Simulation summary

Task: estimate the r²SCAN+rVV10 result for a single Mn adatom on Re(0001).
Answer: minimum adatom–Re distance in the ground-state adsorption geometry 2.63 Å, adatom height at the lowest-energy site, relative to the outermost atom of the clean surface 2.10 Å, Bader charge in the most favourable adsorption site 0.52 e, magnitude of the Hirshfeld atomic spin population N↑ − N↓ of the adatom at the minimum-energy site 4.54 μ_B and energy in the hcp hollow less that in the fcc hollow 0.086 eV